First-principles data

Q: What does DFT (r2SCAN) give for hexagonal KHf2Au3Ga3 (P-6m2)?
A: The magnetic moment per atom is 0.00 μB per atom.

Task: estimate the r2SCAN, against HSE06's band edges result for N_O in cubic La2Pd2O7 (Fd-3m).
Answer: donor level below the CBM 1.09 eV and deepest defect transition level, from the nearer of the VBM and CBM 0.96 eV